Task: estimate the SevenNet-0 (machine-learned potential) result for Fe3Ir3Co8 [Cmmm].
Answer: volume 12 Å³ per atom

Task: estimate the DFT-LDA result for a V_{Ca}[0] center (site 5 of 5) in Ca5MnP4 [Cm] (relative to the pure elements, supercell of 30 atoms) (remark: not the ground state; doubtful: it includes the strain energy of another functional's geometry).
Answer: formation energy 3.3 eV

Task: estimate the optPBE-vdW result for CaLaNiCu(110) surface [Amm2] (7.1-Å-thick slab).
Answer: calculated band gap 0.0 eV

Q: What does r²SCAN give for a C_{N} center (site 1 of 2) in ScZr5N6 [C2/m] (1-in-18 replacement)?
A: The density of states within about 0.4 eV of the Fermi level is 0.284 states/eV per atom.

Task: estimate the GGA-PBEsol result for a Cu_{Mg} center (site 2 of 2) in ordered Mg0.75Cd0.25O [Pmn21] (1-in-12 replacement).
Answer: net spin moment of the cell 1 μB and largest spin moment on one atom 0.592 μB

Q: What does HSE give for a Sr_{Ba} center (next to 3 O) in Ba6IrO2 [C2/m] (1-in-18 replacement)?
A: The substitution energy is 0.1 eV.

Q: What does r2SCAN+rVV10 give for a Mn_{At}[0] center in MnAt2 [C2/m] (36-atom host supercell, Mn-rich regime)?
A: The formation energy is 3.3 eV.

Q: What does GGA-PBEsol give for the (100) surface of SrHfPt [P4/nmm] (7.0 Å film)?
A: The density of states within about 0.2 eV of the Fermi level is 1.342 states/eV per atom.

Task: estimate the DD-RSH-CAM result for a Zn_{Te}[0] center (site 2 of 6) in ordered Cd0.375Zn0.625Te [Pmm2] (supercell size: 32 atoms) (remark: doubtful).
Answer: net spin moment of the cell 2 μB

Q: What does OFR2 give for Y6AgAuZn4 [I4/mmm]?
A: The formation energy is -0.5 eV per atom.

Task: estimate the r²SCAN result for ordered K0.5Na0.5HgBr3(11-20) surface [R-3] (7.1-Å-thick slab).
Answer: electron affinity 4.0 eV

Task: estimate the GGA-PBEsol result for a Fe_{Cr} center in CrCu7 [Fm-3m] (1-in-4 replacement).
Answer: lattice constant a 7.197 Å, mean distance from the doped site to its 12 nearest neighbours 2.521 Å and change in volume per atom -0.659 %